{"compound": "Sn₃SSe₅", "space_group": "P3m1", "method": "SevenNet-0 (machine-learned potential)", "remark": "doubtful: it includes the strain energy of another functional's geometry", "E_form [eV/atom]": -0.35}
{"compound": "CdSnSSe", "space_group": "P4/mmm", "method": "DFT-LDA", "E_form [eV/atom]": -0.47}
{"compound": "PbBi₂HfO₆", "space_group": "Pmm2", "method": "SevenNet-0 (machine-learned potential)", "E_form [eV/atom]": -1.73}
{"compound": "Ta₅NbC₆", "space_group": "Cmmm", "method": "MACE-MPA-0 (machine-learned potential)", "E_form [eV/atom]": -0.62}
{"compound": "ThHf2O6", "space_group": "P-31m", "method": "DFT (PBEsol)", "remark": "doubtful: two programs disagree under PBEsol", "E_form [eV/atom]": -3.57}
{"compound": "Cu2CdSiSe4", "space_group": "I-4", "method": "PBE+D3(BJ)", "E_form [eV/atom]": -0.31}
{"compound": "ZnIn₂SnO₆", "space_group": "P6̄m2", "method": "DFT (PBE)", "E_form [eV/atom]": -1.40}
{"compound": "LiZn", "space_group": "R3̄m", "method": "DFT (PBE)", "E_form [eV/atom]": -0.09}
{"compound": "RuRhAg₂", "space_group": "P4/mmm", "method": "PW91", "remark": "doubtful: it includes the strain energy of another functional's geometry", "E_form [eV/atom]": 0.70}
{"compound": "Mg3BiPAs2", "space_group": "P-6m2", "method": "DFT-LDA", "E_form [eV/atom]": -0.16}
{"compound": "Ga₂Al₃P₃As₂", "space_group": "Cm", "method": "DFT-LDA", "E_form [eV/atom]": -0.50}
{"compound": "TiTaN2O", "space_group": "Fmmm", "method": "DFT (PBE)", "E_form [eV/atom]": -1.23}